We ran r²SCAN on a neutral N vacancy (site 1 of 3) in HfTi7N4 (Amm2) (24-atom cell) and found that its mean density of states in a window of roughly ±0.4 eV centred on EF is 0.564 states/eV per atom.
We ran r²SCAN on an ultrathin sheet of SSeTi and found that its mean density of states in a window of roughly ±0.4 eV centred on EF is 0.203 states/eV per atom.